When Fe<sub>3</sub>Co<sub>2</sub> in Fmmm (-1% (100) biaxial strain) is calculated with DFT (PBEsol), the lattice constant a is 2.821 Å, the lattice constant b is 3.908 Å, the lattice constant c is 19.57 Å, the density is 8.786 g/cm³, the mean distance to the nearest neighbour is 2.402 Å and the shortest distance from Fe to its first shell of neighbours is 2.401 Å.
When Al<sub>2</sub>NAs in Pmn2<sub>1</sub> ([100] axis strained uniaxially by +1%) is calculated with DFT-LDA, the density of states within about 0.2 eV of the Fermi level is 0.076 states/eV per atom, the energy relative to the unstrained cell is 0.601 meV/atom and the uniaxial stress, positive in tension is 1.263 GPa.
We ran RPBE on ordered W<sub>0.5</sub>Mo<sub>0.5</sub>O<sub>2</sub> in Cmmm ([010] axis strained uniaxially by -0.75%) (remark: doubtful: it includes the strain energy of another functional's geometry) and found that its energy relative to the unstrained cell is 3.431 meV/atom.
When Al<sub>2</sub>PCl<sub>2</sub>Br in P2/m (shear strain of +3% between the [001] and [010] directions) is calculated with PBE+D3(BJ) (remark: doubtful: the cell may not be fully relaxed), the shear stress is 0.261 GPa.